Compound & System & Theory & Remark & Minimum log10 ratio of the uptake rate on Cu(111) to that on SiO₂ at 150 °C & Minimum log10 ratio of the uptake rate on Cu(111) to that on SiO₂ at 250 °C & Minimum log10 ratio of the uptake rate on Cu(111) to that on SiO₂ at 350 °C & Upper bound of log_10(r_Cu(111)/r_SiO₂), r = uptake rate, at 150 °C & Upper bound of log_10(r_Cu(111)/r_SiO₂), r = uptake rate, at 250 °C & Upper bound of log_10(r_Cu(111)/r_SiO₂), r = uptake rate, at 350 °C \\
\hline
pristine Cu(111) compared to a-SiO₂ with a surface OH density of 4.1 per nm² & initial uptake of dichlorobis(cyclopentadienyl)hafnium after the inhibitor acetylacetone (enol) (100 Pa; a layer with a one-molecule gap in each cell wherever it stays), 10 Pa precursor partial pressure & transition-state theory on r2SCAN+rVV10 (no better than guessing on published processes) & this method missed its lab check on sticking probabilities; first steps on ideal surfaces, not a film's selectivity; one patch of a glass that a learned potential made; the limits are for a further step that takes 1 s or no time; the reference surface relaxed to a lower form; the slab has a lower form; this approach missed its lab check on selectivity; uptake on Cu(111) is rough; uptake on SiO2 may be too low & -11.7 & -9.7 & -9.8 & 1.4 & 1.6 & 1.7 \\